Calculated properties

At the DFT (r2SCAN) level, vacancy-mediated K diffusion in NV in P-6m2 (on the V sublattice, in a pair with one V vacancy) (remark: not checked against measurements; a structure wasn't relaxed in its final electronic state; activation energies built on it missed their lab check) shows a migration barrier (within the (001) plane) of 2.82 eV, a upper bound on the migration barrier (in all three dimensions) of 3.07 eV and a top of the highest hop in which the guest moves (above the lowest guest-vacancy pair) of 0.44 eV.
According to DFT (PBEsol), diffusion of the pair of substitutional Ge and a vacancy on Ni sites along the Σ5 (310)[001] symmetric tilt grain boundary in CsCl-type NiAl (remark: not checked against measurements; a lower path may exist) has a migration barrier (along [001]) of 1.19 eV.
At the DFT (PBEsol) level, diffusion of the pair of substitutional Si and a vacancy on Ta sites along the (10-12) twin boundary in WC-type TaN (remark: not checked against measurements) shows a migration barrier (along [1-210]) of 3.26 eV and a migration barrier (along [10-1-1]) of 3.99 eV.
At the RPBE on r2SCAN geometries level, vacancy-mediated Nb diffusion in CHf in Fm-3m (substitutional on the Hf site, paired with V_Hf) (remark: not checked against measurements; activation energies built on it missed their lab check) shows a migration barrier (in all three dimensions) of 5.89 eV and a top of the highest hop in which the guest moves (above the lowest guest-vacancy pair) of 5.89 eV.